Crystal, Space group, System, Theory, Remark, Isotropic component of the aluminum-27 hyperfine interaction [MHz], ²⁷Al dipolar hyperfine coupling b (A∥ = a_iso + 2b) [MHz]
θ-Al2O3, C2/m, "Ga–Mg defect pair (GaAl–MgAl), charge 0, spin 1/2, on the Al site with 4 O at a mean 1.77 Å and the Al site with 6 O at a mean 1.93 Å, about C1 symmetry, nucleus: Al with 6 O at 1.87 to 1.97 Å, 1.97 Å from the atom with the most spin", DFT-HSE06, "HSE06, which gave the structure, may spread the hole too far; the isotropic part lacks core polarization", -15.1, 1.04
AlN, -, "Ge–vacancy defect pair (GeAl–VN), charge -3, spin 1/2, about Cs symmetry, nucleus: Al with 4 N at 1.83 to 2.02 Å, 2.77 Å from the atom with the most spin", DFT-HSE06, the isotropic part lacks core polarization, -5.38, 0.14